First-principles data

formula & symmetry & case & functional & remark & result \\
\hline
ordered Cd$_{1.5}$Zn$_{0.5}$SnO$_4$ & #44 & gallium substituting for tin (GaSn), substituted fraction x = 1/4 & WC & doubtful: the run may have ended in a false, metastable or unconverged electronic or spin state & total spin moment per cell 0.004 μB; maximum spin magnetic moment on a single atom 0.001 μB \\
hexagonal close-packed nickel & - & substitutional aluminum atom (AlNi), substituted fraction x = 1/36 & r2SCAN+rVV10 & doubtful & total spin moment per cell 22.32 μB \\
Cs2K2CdAs2 & R-3m & - & PBEsol & - & enthalpy of formation -0.40 eV per atom \\
ZrSHBr & - & sheet & optB86b-vdW & doubtful & ionisation energy 6.83 eV \\
ordered W$_{0.75}$Mo$_{0.25}$S$_{1.25}$Te$_{0.75}$ & #156 & - & HISS & - & calculated E$_{LUMO}$ − E$_{HOMO}$ 0.042 eV \\
NiIn6Bi2 & P-62m & (10-10) surface, 13.8 Å film & HISS & doubtful: it includes the strain energy of another functional's geometry & surface energy σ 0.35 J m⁻² \\
Y$_8$CP$_3$Se$_3$ & #166 & neutral helium interstitial defect (He$_{\mathrm{i}}$), 30-atom supercell, referenced to the pure elements & HSE06 & doubtful: it includes the strain energy of another functional's geometry & E$_f$ 0.86 eV \\
TaHf$_2$Se$_3$Te$_3$ & #156 & neutral selenium vacancy defect (VSe) (site 2 of 3), periodic cell with 36 atoms & r2SCAN+D3(BJ)-ATM & - & density of states within about 0.4 eV of the Fermi energy 0.432 states/eV per atom \\
Nb$_5$Ta$_6$(1 0 0) surface & #12 & slab thickness = 11.7 Å & HISS & - & density of states within about 0.2 eV of the Fermi energy 0.932 states/eV per atom \\
CsAgCl3 & I4/mmm & Rb substituting for Cs, 1 in 6 & r2SCAN+SOC & doubtful: it includes the strain energy of another functional's geometry & substitution energy E$_{sub}$ 0.19 eV \\
VCs$_3$O$_2$S$_2$(1 0 0) surface & #44 & slab thickness = 9.8 Å & PBEsol & - & ionisation energy 4.46 eV \\
CuCaSrGe$_2$Si & #69 & neutral strontium vacancy defect (VSr), 24-atom supercell, referenced to the pure elements & r2SCAN+D3(BJ) & - & E$_f$ 3.78 eV \\
MnCuYTe$_3$ & #63 & - & PBEsol+DMFT & - & maximum dynamically screened moment of a d shell in the paramagnetic state 4.182 μB; largest instantaneous d-shell moment m$_{inst}$ 4.241 μB \\
ordered Ga$_{0.625}$Al$_{0.375}$As$_{0.25}$Sb$_{0.75}$ & #6 & neutral aluminum vacancy defect (VAl) (next to 4 Sb), 32-atom supercell, referenced to the pure elements & r2SCAN & doubtful & E$_f$ 2.41 eV \\
RuScBa$_2$O$_6$ & #225 & rubidium substituting for barium (RbBa), substituted fraction x = 1/6 & r2SCAN & not the ground state; doubtful: it includes the strain energy of another functional's geometry & substitution energy E$_{sub}$ 4.41 eV \\
Mo$_2$W$_3$TaN$_6$ & #156 & neutral nitrogen vacancy defect (VN) (site 6 of 6), periodic cell with 48 atoms & r2SCAN & - & mean radial displacement of the defect's first coordination shell (positive outward) -0.154 Å; max. displacement of host atoms 0.179 Å \\